First-principles data

[HSE06] Li2TlPO4 (I-42m), -1% [100] uniaxial strain: theoretical band gap = 4.48 eV
[sX-LDA] Li2PdH6 (Fm-3m): theoretical band gap = 2.29 eV
[PBEsol] NaLiCdTiO4 (I-4), ε_biax = +3% in the (001) plane: strain energy per atom = 3.012 meV atom⁻¹, mean biaxial stress (tension positive) = 1.194 GPa
[PBEsol] orthorhombic AgCNS (Pnnm), ε_biax = -1% in the (001) plane: static relative permittivity = 6.5
[SevenNet-0+D3(BJ) (machine-learned potential)] YLuPBiO8 (I-4m2): formation energy from the elements = -2.51 eV/atom
[r2SCAN] Ba2Zn2SiGe (P-6m2) (remark: doubtful): ρph(300 K) in the ab plane = 49.79 uOhm cm, phonon-limited resistivity along the c axis at 300 K = 161.4 uOhm cm, electron-phonon mass enhancement parameter λ = 0.205, electronic mean free path at T = 300 K = 10.59 nm
[r2SCAN] YZn3InO6 (R3m): theoretical band gap = 1.31 eV
[PBEsol] CaCu2O4 (Pmna) (remark: doubtful): direction-averaged optical dielectric constant = 7.717, orientation-averaged phonon thermal conductivity at 300 K = 7.627 W/(m K), average lattice thermal conductivity of the isotopically pure crystal at 300 K = 7.700 W/(m K), direction-averaged n(0) = 2.778
[r²SCAN+rVV10] 2H-vanadium diselenide (remark: without LO-TO splitting): highest optical phonon frequency at Γ = 357 1/cm
[PBEsol] NbMoCuAl3 (R3m): cell volume per atom = 14.3 Å³/atom
[HSE12s] Mg2PtPd (I4/mmm): theoretical band gap = 0.00 eV
[SevenNet-l3i5+D3(BJ) (machine-learned potential)] Ca2LaTaO6 (R-3): elastic modulus C44 = 54.36 GPa, ν_VRH = 0.299, longitudinal wave speed cL in a polycrystal = 5.944 km/s, transverse sound velocity vt of the polycrystalline aggregate = 3.183 km/s, Debye temperature derived from elastic moduli = 434.3 K